Computed values

## V_O carrying 2 extra H atoms near the amorphous SiO2/orthorhombic Hf0.5Zr0.5O2(100) interface, 5.9 Å into the orthorhombic Hf0.5Zr0.5O2 from interface 1
r2SCAN meta-GGA results
remark: one site in one model; a metastable level in HSE06; the passivant doesn't stay bonded at the defect; the same calculation in HSE06 missed its lab check
transition level above valence band of orthorhombic Hf0.5Zr0.5O2 (+4/+3): 2.75 eV
transition level above valence band of orthorhombic Hf0.5Zr0.5O2 (+3/+2): 0.63 eV

## O vacancy with added H near the interface of orthorhombic Hf0.5Zr0.5O2(100) on amorphous Al2O3, 0.0 Å into the amorphous Al2O3 from interface 1
r2SCAN meta-GGA results
remark: one site in one model; the same calculation in HSE06 missed its lab check
transition level above valence band of orthorhombic Hf0.5Zr0.5O2 (+1/-1): 4.30 eV